Within r2SCAN+rVV10, TlMgLiO3 (Imm2) (remark: doubtful: it includes the strain energy of another functional's geometry) is found to have an energy of formation of -1.88 eV per atom.

Cs4BeAs2 (R-3m) was studied in SG4, where its energy of formation equals -0.33 eV per atom.